Calculated properties

substrate-free HfO2 film 5 cation layers thick, cut parallel to the (-111) plane of the monoclinic P21/c crystal, clean surface / r2SCAN+rVV10 (remark: not checked against measurements) / surface energy (mean of both faces): 1.5 J m-2 / relative energy ΔE referenced to monoclinic P21/c bulk: 409.1 meV per cation / magnitude of the vacuum potential step across the slab: 0.00 eV
a free-standing (100) film of 8 cation layers cut from tetragonal (P42/nmc) ZrO2, indexed on a 3.6 × 3.6 × 5.2 Å cell, with 1 NH3 taken up on each face per 37 Å² cell / r2SCAN on r2SCAN+rVV10 geometries (remark: not checked against measurements; it may have no barrier to the lower form; only metastable) / surface energy (mean of both faces, relative to the crystal and free NH3 at 0 K): 1.1 J m-2 / E_form from bulk monoclinic P21/c and free molecular NH3 at 0 K: 389.6 meV per cation